LAK on r2SCAN geometries run on amorphous In-Ga oxide (In:Ga = 1:1), O atom (bonded to 1 In and 2 Ga at 1.87 to 2.14 Å), defect-free, quenched sample 6 (remark: such values missed their lab check; a learned potential made the glass) finished: C_Q(¹⁷O) = 5.51 MHz